DFT results

[DFT (r2SCAN)] α-aluminium oxide (#167), Mn incorporated on the Al sublattice (Mn_Al): unpaired electrons (charge +1) = 3, unpaired electrons (charge 0) = 4, unpaired electrons (charge -1) = 5, local moment on the Mn atom (charge +1, in its PAW sphere) = 2.83 μB, local moment on the Mn atom (charge 0, in its PAW sphere) = 3.67 μB, local moment on the Mn atom (charge -1, in its PAW sphere) = 4.47 μB
[DFT (r2SCAN)] β-gallia, Ag interstitial defect (Agᵢ) (remark: the spin is unsure; a lower state may be missing): unpaired electrons (charge +3) = 0.0, unpaired electrons (charge +2) = 1, unpaired electrons (charge +1) = 0.0, local moment on the Ag atom (charge +2, in its PAW sphere) = 0.39 μB
[DFT (r2SCAN)] α-calcium difluoride, Sc incorporated on the Ca sublattice (Sc_Ca): unpaired electrons (charge +1) = 0.0, unpaired electrons (charge 0) = 1, unpaired electrons (charge -2) = 1, local moment on the Sc atom (charge 0, in its PAW sphere) = 0.81 μB, local moment on the Sc atom (charge -2, in its PAW sphere) = 0.56 μB
[DFT (r2SCAN)] B-niobia (#15), C incorporated on the O sublattice (C_O), 8f Wyckoff site, 2 Nb neighbours, mean distance 1.94 Å: unpaired electrons (charge +1) = 1, local moment on the C atom (charge +1, in its PAW sphere) = 0.15 μB
[DFT (r2SCAN)] Al₇ScN₈ (#8), B incorporated on the Al sublattice (B_Al), ordered compound, not a random alloy, Wyckoff site 4b, 4 × N at d_avg = 1.89 Å: unpaired electrons (charge 0) = 0.0, unpaired electrons (charge -1) = 1, local moment on the B atom (charge -1, in its PAW sphere) = 0.24 μB
[DFT (r2SCAN)] α-beryllia, C incorporated on the Be sublattice (C_Be): unpaired electrons (charge +2) = 0.0, unpaired electrons (charge 0) = 0.0, unpaired electrons (charge -2) = 0.0, unpaired electrons (charge -3) = 1, unpaired electrons (charge -4) = 0.0, local moment on the C atom (charge -3, in its PAW sphere) = 0.32 μB
[r2SCAN+rVV10] molybdenite (molybdenum(IV) sulfide) (#194), Ga incorporated on the Mo sublattice (Ga_Mo) (remark: the spin is unsure): unpaired electrons (charge 0) = 1, local moment on the Ga atom (charge 0, in its PAW sphere) = 0.01 μB
[DFT (r2SCAN)] α-trisilicon tetranitride, Cr incorporated on the Si sublattice (Cr_Si), Wyckoff position 6c, coordinated by 4 N at an average distance of 1.74 Å: unpaired electrons (charge +2) = 0.0, unpaired electrons (charge +1) = 1, unpaired electrons (charge 0) = 2, unpaired electrons (charge -1) = 3, local moment on the Cr atom (charge +1, in its PAW sphere) = 1.07 μB, local moment on the Cr atom (charge 0, in its PAW sphere) = 1.82 μB